Calculated properties

## BiSbSTe2 (No. 160)
PBE+D3(BJ) results
cell volume per atom: 29.6 A^3/atom

## Ga4AsP3 (No. 215)
PBE results
bulk modulus: 72 GPa

## Cs4AgAu3O4 (No. 42)
PBE results
remark: doubtful
hole eff. mass (directional harmonic avg.): 3.986 m₀

## Ba2S3 (110) surface (No. 109), thickness t = 8.6 Å
PBE results
E_vac − E_VBM: 4.14 eV

## In4TeSe2S (No. 156), Cl-on-Se substitution (site 2 of 2), 1 out of 8
PBE+D3(BJ) results
a: 4.088 Å
lattice parameter c: 16.60 Å
mean dopant-site bond length (CN = 3): 2.750 Å
atomic volume change ΔΩ/Ω0: 0.379 %

## RuAl (R-3m), neutral Ru-on-Al antisite, under -1.5% of biaxial strain in the (111) plane, 32-atom cell, Ru-rich
PBEsol results
defect formation energy: 1.19 eV

## Ni2Cu (I4/mmm), (100) surface, 3.7 Å film
PBEsol results
magnetic moment per atom: 0.46 μ_B/atom

## ZrTiO4 (I-4m2), neutral Zr vacancy, 30-atom cell
PBE results
remark: doubtful
max. atomic spin moment ms: 0.982 Bohr magnetons